Calculated properties

When the reaction cyclo[CCCHCHCH]* → CHCHCCCH* on Co/Si-terminated CoSi(100) precovered with 16.2 Si per nm² (1.17 nm² of surface per periodic cell) is calculated with rev-vdW-DF2 (remark: this method missed its lab check on clean surfaces' barriers; the surface itself rearranges; the layer rearranges into a lower form than its reference; an adsorbed state may be short-lived; the barrier may be far too high, as the path may not begin at the reactant's lowest pose; the layer is metastable), the reverse activation barrier from the adsorbed product is 1.01 eV.